{"formula": "rhombohedral LaAlO3", "sg": "R-3c", "case": "N on O's site next to a vacancy of O", "xc": "r²SCAN", "metastable (+4/+3) thermodynamic transition level above the valence band edge [eV]": 0.05}
{"formula": "baddeleyite (zirconia)", "case": "pair made of a hydrogen interstitial defect and an oxygen interstitial (H_i–O_i)", "xc": "HSE06", "metastable (0/-1) thermodynamic transition level above the valence band edge [eV]": 1.58, "metastable (0/-1) thermodynamic transition level below the conduction band edge [eV]": 3.71, "metastable (-2/-3) thermodynamic transition level above the valence band edge [eV]": 3.05, "metastable (-2/-3) thermodynamic transition level below the conduction band edge [eV]": 2.24}